First-principles data

Crystal; Symmetry; Functional; B0 [GPa]
trigonal YSc2N3; No. 164; LDA; 207
AuCu3-type YTl3; -; PBEsol; 56